| Formula | Space group | Method | Volume per atom [Å^3/atom] |
|---|---|---|---|
| BaTaO3 | Pm-3m | GGA-PBE | 14.0 |
| ordered AlP0.25Sb0.75 | Pmm2 | PET-OMAD-S (machine-learned potential) | 26.6 |